Simulation summary

Sc2ZrCu4Si4 in Immm, no. 71 was studied in r2SCAN, where its K_0 equals 138 GPa.
Within r²SCAN+rVV10 shifted to the HSE06 gap, tetragonal bismuth chloride oxide is found to have a n_∞ of 2.33, a high-frequency dielectric constant of 5.45, a n(589 nm) of 2.42, a birefringence in the long-wavelength limit of 0.164, a birefringence at 589 nm of 0.182 and an Abbe number V_d of 23. As measured, it has a refractive index of 2.15 (tetragonal, E0_1 type, at 589 nm) and a size of the birefringence of 0.03 (bismoclite, at 589 nm).
Mg(ClO3)2·6H2O in P2_1/c, no. 14 was studied in r²SCAN+rVV10, where its closest H–O contact distance equals 0.97 Å, its closest Cl–O contact distance equals 1.49 Å and its closest Mg–O contact distance equals 2.04 Å.
Within r2SCAN, LiLuSn in P6_3mc, no. 186 is found to have a worst-axis ρ_0λ of 60.6 ×10⁻¹⁶ Ω m².
Within r²SCAN+U+rVV10, molybdenum oxytrichloride in P2_1/c, no. 14 is found to have an effective electron mass in the c direction of 7.6 m₀.
Within r2SCAN, Zr3ZnC in Cmcm, no. 63 is found to have a shear elastic modulus of 76.8 GPa, an E-modulus of 192 GPa, a Poisson's ratio σ of 0.25, a ρ of 6.57 g cm⁻³, a bulk modulus of 129 GPa and a universal elastic anisotropy index of 0.17.
Y3Au4Ga4 in Immm, no. 71 was studied in r2SCAN, where its bandwidth of hyperbolic dispersion equals 0.00 eV and its average interband contribution to Im(ε) in the 800–2500 nm range equals 36.
Within r2SCAN, Sc2ZnAl9 in P4/mmm is found to have an average volume per atom of 16.8 Å3/atom.
Rh5Pt3 in Cmmm was studied in r2SCAN, where its Rh 4d partial density of states at the Fermi level per eV per Rh atom equals 1.64 and its Pt 5d partial density of states at the Fermi level per eV per Pt atom equals 1.14.
Within r2SCAN, Sr4In3Ge in Pmm2, no. 25 is found to have a total magnetic moment per atom of 0.00 Bohr magnetons per atom.
Zn2ScAsO6 in C2/c was studied in r2SCAN, where its conduction-band effective mass at 18° from [10−1] equals 0.36 m₀, its m_e*[010] equals 0.38 m₀ and its conduction-band effective mass at 13° from [101] equals 0.42 m₀.
Zr2Zn in I4/mmm, no. 139 was studied in r2SCAN, where its wavelength at the reflectance minimum equals 490 nm and its reflectivity at the dip wavelength equals 52 %.